With r2SCAN, we obtain for tetragonal LaVO4 (I41/amd) a ΔHf of -3.29 eV per atom.
Calculations on MnZn3S4 (I-42m, No. 121) with r2SCAN+U yield a density ρ of 3.88 g cm⁻³ and a signed distance to the hull of all other phases (positive above) of 12 meV atom⁻¹.